Calculations on MoAl5 (Amm2, #38) with LDA yield a density of states N(E) averaged over approximately EF ± 0.2 eV of 0.454 states/eV per atom.
Calculations on RbNaIn2Si2 (P4mm, #99) (using the KNaIn2Si2 cell parameters) with r2SCAN+SOC yield a density of states N(E) averaged over approximately EF ± 0.2 eV of 0.172 states/eV per atom.
Calculations on Ta6AlGe (Pm-3, #200) with LDA yield a density of states N(E) averaged over approximately EF ± 0.2 eV of 1.296 states/eV per atom.
Calculations on In2SnSTe2 (P3m1) with r2SCAN yield a density of states N(E) averaged over approximately EF ± 0.2 eV of 0.257 states/eV per atom.